Simulation summary

| compound | symmetry | system | functional | remark | result |
|---|---|---|---|---|---|
| monoclinic CaSbS2Br | C2/m | - | r²SCAN+D3(BJ) | - | formation energy per atom -1.4 eV/atom |
| tetragonal bismuth oxyselenide | I4/mmm | - | HSE06 hybrid DFT | - | calculated minimum direct energy gap 2.274 eV |
| tetragonal Cu2PdFe | P4mm | under uniaxial strain of +2% in the [100] direction, other dimensions fixed | GGA-PBEsol | without LO-TO splitting | highest Γ-point phonon frequency 256 1/cm |
| rhombohedral ordered Na0.5Li0.5CoO2 | R-3m | 1/1 superlattice | PET-MAD-S 1.6+D3(BJ) (machine-learned potential) | - | bulk modulus B 154 GPa |
| tetragonal RuZr4 | I4/m | - | optPBE-vdW | - | DOS within ~0.2 eV of EF 1.139 states/eV per atom |
| monoclinic AlFeO4 | P21/c | in the RuAlO4 lattice | HSE06 hybrid DFT | - | DOS within ~0.4 eV of EF 0.067 states/eV per atom; spin polarisation near the Fermi level -34.51 %; largest local spin magnetic moment μ_spin 2.816 Bohr magnetons |
| monoclinic ordered LuGaPSb0.5As0.5 | P2 | - | PET-OMAD-S (machine-learned potential) | - | formation energy per atom -0.5 eV/atom |
| cubic RuGe | Pm-3m | - | PBEsol+DMFT | - | maximum long-time d-shell magnetic moment in the paramagnetic phase 0.035 Bohr magnetons; max. instantaneous d moment 1.444 Bohr magnetons; mass enhancement factor 1.084 |